{"formula": "cubic ZnS (F-43m) with I on 3.12% of the S sites (8.0×10²⁰ cm⁻³)", "case": "periodic array of neutral dopants, at the undoped r2SCAN lattice, no spin-orbit coupling", "xc": "TASK on r²SCAN geometries", "remark": "the same calculation in HSE06 missed its lab check", "calculated bandgap shift of the undoped host with the same number of added electrons and a uniform compensating background [eV]": -0.052}
{"formula": "Si2Cl6 on Ni/Si-terminated NiSi(111) at an initial Ni adatom coverage of 7.8 × 10¹⁴ cm⁻²", "case": "surface cell area 1.16 nm²", "xc": "optB88-vdW//rev-vdW-DF2", "remark": "the same calculation in rev-vdW-DF2 missed its lab check on clean surfaces; an adsorbed state may be short-lived", "Ead (negative = bound) [eV]": -1.21}
{"formula": "(101) surface of α-cristobalite SiO2 with 4.9 Q³ silanols/nm²", "case": "band of the O-H stretch of weakly hydrogen-bonded OH bonded to Si (one mode per cell) at the reacting site before the step O-HfCl3* + iPrOH → O-HfCl2(OiPr)* + HCl (earlier: HfCl4 binds at O-H and loses Cl as HCl), cell area 1.6 nm²", "xc": "rev-vdW-DF2", "mean bond distance of the stretching bonds [Å]": 0.974}
{"formula": "2H-aluminum nitride", "case": "Hf(Al)-O(N) complex, charge 0, Cs symmetry, atom: the defect's O, with 3 Al and 1 Hf as neighbours", "xc": "DFT-r2SCAN", "Einstein frequency along the stiffest axis (all other atoms fixed) [cm^-1]": 698, "Einstein wavenumber along the intermediate principal axis (all other atoms fixed) [cm^-1]": 583, "lowest vibrational wavenumber from the single-atom partial Hessian (all other atoms frozen) [cm^-1]": 413}
{"formula": "As on Ga's site with added H near the interface of Al2O3 on cation-terminated In0.5Ga0.5As(001)", "case": "0.6 Å deep in In0.5Ga0.5As, from interface 1 at its cation-terminated top (001) face bordering Al2O3", "xc": "DFT-HSE06", "remark": "one site in one model; the passivant doesn't stay bonded at the defect; includes a wider rearrangement of the stack; not checked against measurements", "H binding energy at fixed charge state q = +1 (free-atom reference, positive = bound) [eV]": 2.68, "energy gain upon attaching an isolated hydrogen atom with the electron chemical potential at the VBM of In0.5Ga0.5As [eV]": 2.16, "binding energy with respect to free atomic hydrogen for a mid-gap Fermi level in In0.5Ga0.5As (positive means favourable) [eV]": 2.42, "H binding energy Eb (free-atom reference, positive if bound, EF at the In0.5Ga0.5As CBM) [eV]": 2.42}
{"formula": "gaseous LiC4F9O, the monomer of Li4(C4F9O)4 (C4F9O has SMILES [O-]C(C(F)(F)F)(C(F)(F)F)C(F)(F)F)", "case": "derived from the crystal (space group P21/c, 4 formula units per primitive cell)", "xc": "rev-vdW-DF2", "total dipole moment μ_tot [D]": 6.74}
{"formula": "BN (boron nitride)", "sg": "F-43m", "case": "point defect Al(i), charge +1, defect conc. 1E20 cm-3, w/o free-carrier scattering", "xc": "r²SCAN + T-matrix and Boltzmann transport", "remark": "this method missed its lab check on dopants that give free carriers; the defect's scattering is probably a little low", "κL reduction at 300 K [%]": 73, "increase in inverse thermal conductivity at 300 K [m K/kW]": 3.3}
{"formula": "the gas-phase dissociative electron attachment e⁻ + Sc(OAc)3 → Sc(OAc)2 + OAc⁻", "xc": "B2GP-PLYP-D3(BJ)//ωB97X-D3(BJ)", "remark": "not checked against measurements", "thermochemical threshold at 0 K [eV]": 2.73}
{"formula": "amorphous In-Ga-Zn-O (In:Ga:Zn = 5:1:3)", "case": "O atom (bonded to 3 In and 1 Zn at 1.94 to 2.57 Å), defect-free quenched configuration #5", "xc": "r²SCAN with semicore states", "remark": "such values missed their lab check; a learned potential made the glass; the sign means little, as η is near 1", "¹⁷O quadrupole coupling C_Q (eQV_zz/h) [MHz]": -2.04}
{"formula": "monoclinic zirconia", "case": "Ca(Zr)-F(O) complex, charge 0, spin 1/2, on the O site with 3 Zr at a mean 2.09 Å, about C1 symmetry, nucleus: Zr with 7 O at 1.99 to 2.35 Å, 2.14 Å from the atom with the most spin", "xc": "DD-PBE0 on HSE06 geometries", "remark": "this charge is never the stable one; the isotropic part is numerically unsure by about 3 MHz; the isotropic part lacks core polarization", "a_iso(⁹¹Zr) [MHz]": 13.0}
{"formula": "the reaction SiClI2* → SiI2* + Cl* on Si-terminated HfSi(210) (axes b < c < a)", "xc": "RPBE//rev-vdW-DF2", "remark": "only an estimate, as no saddle converged", "Ea from the adsorbed reactant [eV]": 0.19}
{"formula": "hydroxylated monoclinic HfO2(-111), with 2.3 terminal OH and 2.3 bridging OH per nm²", "case": "C atom (in C13H17HfO; bonded to 3 C and Hf; one of 2 alike) of the adsorbed product of the step O-H* + Hf(MeCp)2Me(OMe) → O-Hf(MeCp)2(OMe)* + CH4, coverage 0.76 per nm²", "xc": "HSE06 ΔSCF on r²SCAN+rVV10 geometries", "remark": "not checked against measurements; the product may have lower forms", "core-level C 1s binding-energy shift (relative to C bonded to 3 C and Hf in gaseous Hf(MeCp)2Me(OMe)) [eV]": -0.06}
{"formula": "unmodified titanium (0001)", "case": "ordered monolayer of the amine C12H27N (R-NH2 → RNH2*, R = dodecyl), packing density 4.49 molecules/nm², 1 per supercell", "xc": "rev-vdW-DF2", "remark": "not checked against measurements; r2SCAN+rVV10's magnetism here may be an artefact", "substrate work function before coating [eV]": 4.58}
{"formula": "AlCl/Rh(100) adsorption system", "xc": "detailed balance with unit sticking on RPBE//rev-vdW-DF2", "remark": "the same calculation in rev-vdW-DF2 missed its lab check on binding energies", "log10(kd/s⁻¹) for desorption at 200 °C": -18.6, "log10(kd/s⁻¹) for desorption at 300 °C": -12.6, "log10(kd/s⁻¹) for desorption at 400 °C": -8.5}
{"formula": "OsAl", "sg": "Pm-3m", "case": "C(i)-V(Os) complex", "xc": "LAK + defect scattering theory", "remark": "not checked against measurements; spin-orbit coupling would change it", "specific residual resistivity (dilute limit) [μΩ cm per at.%]": 12.1}
{"formula": "amorphous indium tin zinc oxide (In:Sn:Zn = 1:1:1 in atomic ratio) with interstitial hydrogen", "case": "150-atom supercell, sample 2", "xc": "HISS + transition-state theory with r²SCAN prefactors", "remark": "a learned potential made the glass; the activation energy is too high, to judge by measurements on In-Ga-Zn oxides", "log10 D (cm²/s) at 100 °C, q = +1": -24.3, "log10 D (cm²/s) at 200 °C, q = +1": -19.3, "log10 D (cm²/s) at 300 °C, q = +1": -16.0, "log10 D (cm²/s) at 400 °C, q = +1": -13.7}
{"formula": "HfZrO4 (HZO)", "sg": "Cmmm", "case": "point defect Ag(Zr)", "xc": "DD-RSH-CAM", "remark": "less sure for a partly filled d or f shell; a charge may not be stable", "ε(0/+1) − Ev [eV]": 1.19, "Ec − ε(0/+1) [eV]": 5.33, "ε(-1/0) − Ev [eV]": 1.27, "Ec − ε(-1/0) [eV]": 5.25}
{"formula": "amorphous In-Ga-Zn-O (In:Ga:Zn = 1:3:6)", "case": "O atom (bonded to 3 Ga; 3.09 Å from the defect) at an O vacancy holding one H (charge -1; as H on metal; the missing O was bonded to 1 Ga and 3 Zn; nearest metals Zn at 1.9 Å, Zn at 2.0 Å, Ga at 2.1 Å, Zn at 2.7 Å and Ga at 2.8 Å)", "xc": "HSE06 on r²SCAN geometries", "remark": "such values missed their lab check; a learned potential made the glass; metals trap two of the electrons, and in HSE06 such forms are almost never as stable as charge +1", "¹⁷O quadrupole coupling C_Q (eQV_zz/h) [MHz]": 5.23}
{"formula": "zinc-blende cadmium telluride", "sg": "F-43m", "case": "Ag(Cd)-P(Te) complex, defect charge of +2", "xc": "DFT-r2SCAN", "mean Bader charge per atom for 2 Te atoms lying 3.3 Å from the defect center [e]": -0.32, "Bader charge of one Te atom 4.1 Å from the defect center [e]": -0.50, "Bader charge of one Cd atom 4.2 Å from the defect center [e]": 0.59, "mean Bader charge per atom for 2 Cd atoms lying 4.4 Å from the defect center [e]": 0.57, "Bader charge of one Cd atom 4.6 Å from the defect center [e]": 0.61, "mean Bader charge per atom for 2 Cd atoms lying 4.9 Å from the defect center [e]": 0.59}
{"formula": "clean Cu2O(111) surface", "case": "surface O atom (bonded to H and 3 Cu; donating an H bond to O; 0.2 Å below the adsorbate-free surface's top heavy atom) beside reacted CF3COOH (split into C2F3O2 (on Cu) and H (on O)), θ = 0.81 nm⁻²", "xc": "r²SCAN ΔSCF on r²SCAN+rVV10 geometries", "remark": "its lab check passed, but had no case like this; another termination may be more stable; the surface is metastable, as it has a lower form; includes a rearrangement of the slab; other products may be lower", "O 1s core-level binding energy (CLBE, from the surface's pre-adsorption vacuum level, aligned to one measured peak) [eV]": 537.05, "O 1s BE shift from the substrate signal [eV]": 1.32, "initial-state contribution to the O 1s core-level shift relative to the substrate peak [eV]": 0.49, "core-hole screening contribution to the O 1s BE shift relative to the substrate signal [eV]": 0.83}
{"formula": "HF-mediated aqueous Si-O bond scission in Si(CH2CH2CF3)(CH3)2-OSiH3, modelling a silylated oxide or a low-k film", "case": "3 additional explicit water molecules, 1 M etchant, associative mechanism", "xc": "ωB97M-V/SMD//B3LYP-D4", "remark": "this method missed its lab check; the change with temperature is unreliable", "ΔG‡(80 °C, largest rise from reactants or any earlier minimum) [kJ mol⁻¹]": 117.0, "log10(k_Eyring/s⁻¹) per bond at 80 °C with 1 mol/L etchant": -4.4}
{"formula": "α-alumina", "case": "Hf(Al)-Zr(Al) complex, minimum-energy configuration at every charge state", "xc": "DFT-HSE06", "remark": "not checked against measurements", "ΔEf (q = 0) at a hydrostatic volume change ΔV/V0 = -1.5% [meV]": 553, "ΔEf (q = 0) at a hydrostatic volume change ΔV/V0 = +1.5% [meV]": -534, "formation enthalpy change of the defect in charge state 0 with -2% equibiaxial strain in the (001) plane [meV]": 1448, "formation enthalpy change of the defect in charge state 0 with +2% equibiaxial strain in the (001) plane [meV]": -1380, "change in defect formation energy at -1% strain under uniaxial stress along [100] for charge state 0, most favorable orientation [meV]": 248, "change in defect formation energy at +1% strain under uniaxial stress along [100] for charge state 0, most favorable orientation [meV]": -247}
{"formula": "zinc-blende ZnS", "sg": "F-43m", "case": "Ag(Zn)-Cl(S) complex, charge 0, atom: Ag with 3 S at 2.44 Å and 1 Cl at 2.83 Å, part of the defect", "xc": "DFT-r2SCAN", "ground-state q_Bader(Ag) [e]": 0.38}
{"formula": "the reaction H2* → 2 H* on Al-terminated Al3Ti(110) precovered with 3.6 N(CH3)2 per nm²", "case": "1.4 nm² cell", "xc": "harmonic transition-state theory on rev-vdW-DF2", "remark": "this method missed its lab check on clean surfaces' barriers; DFT didn't follow the whole path", "200 °C forward rate constant, log10(k/s⁻¹)": 5.3, "300 °C forward rate constant, log10(k/s⁻¹)": 6.3, "400 °C forward rate constant, log10(k/s⁻¹)": 6.9, "base-10 logarithm of the per-site reverse rate constant in s⁻¹ at 300 °C and unit coverages": 2.5, "log₁₀ of the reaction probability per gas-surface collision at 300 °C, without blocking by the layer": -5.6}